Ca2Pt3Ga4Si (P-4m2) by DFT (r2SCAN) -> (ρλ)_max (worst transport axis) 40.3 ×10⁻¹⁶ Ω m²
Ba₄TiIr₃O₁₂ (R-3m) by DFT (r2SCAN) -> (ρλ)_max (worst transport axis) 71.1 ×10⁻¹⁶ Ω m², spin polarization of the current -39 %
NbW₄Cr (P4/mmm) by DFT (r2SCAN) -> (ρλ)_max (worst transport axis) 10.6 ×10⁻¹⁶ Ω m²
Rh₂AuZn₃ (Cmmm) by DFT (r2SCAN) -> (ρλ)_max (worst transport axis) 22.5 ×10⁻¹⁶ Ω m²
Hf₂As₂TeS (Imm2) by DFT (r2SCAN) -> (ρλ)_max (worst transport axis) 404 ×10⁻¹⁶ Ω m²
Pt₆Zn₈Al (R-3) by DFT (r2SCAN) -> (ρλ)_max (worst transport axis) 12.3 ×10⁻¹⁶ Ω m²
CaMg₅Zn₂ (Immm) by DFT (r2SCAN) -> (ρλ)_max (worst transport axis) 16.1 ×10⁻¹⁶ Ω m²
Sr₅MgAg₂ (I4/mcm) by DFT (r2SCAN) -> (ρλ)_max (worst transport axis) 38.6 ×10⁻¹⁶ Ω m²
La₂IrCuSn₄ (Amm2) by DFT (r2SCAN) -> (ρλ)_max (worst transport axis) 52.4 ×10⁻¹⁶ Ω m²
BaCa₄Mg₅ (P4/mmm) by DFT (r2SCAN) -> (ρλ)_max (worst transport axis) 21.6 ×10⁻¹⁶ Ω m²
Pd₂Pt₃Cu₂ (C2/m) by DFT (r2SCAN) -> (ρλ)_max (worst transport axis) 16.8 ×10⁻¹⁶ Ω m²
LuCuSi (P6₃/mmc) by DFT (r2SCAN) -> (ρλ)_max (worst transport axis) 45.7 ×10⁻¹⁶ Ω m²
LaGa₂Bi (P4/mmm) by r2SCAN+rVV10 -> (ρλ)_max (worst transport axis) 17.6 ×10⁻¹⁶ Ω m²
MgZn₆Ga₆ (P6/mmm) by DFT (r2SCAN) -> (ρλ)_max (worst transport axis) 11.6 ×10⁻¹⁶ Ω m²
Hf2Sb3Te (Cm) by r2SCAN+rVV10 -> (ρλ)_max (worst transport axis) 36.9 ×10⁻¹⁶ Ω m²
CaFeRuAs₂ (I-4m2) by DFT (r2SCAN) -> (ρλ)_max (worst transport axis) 66.6 ×10⁻¹⁶ Ω m²